formula  case  theory  remark  change in the top-interface n-type Schottky barrier height relative to the unmodified interface [eV]
a shorted capacitor of polar (Pca21) Hf0.5Zr0.5O2 (001) between Ti-ended TiN(111) electrodes  8 cation planes thick, ordered alloy, rock-salt TiN strained to fit the film, abrupt single-domain model, polarization counted from cubic fluorite, with Mo in place of the metal of the electrode's first plane at its top interface, polarized toward the top interface  PBEsol on r2SCAN+rVV10 geometries  not checked against measurements; the reference film became distorted at an interface  1.38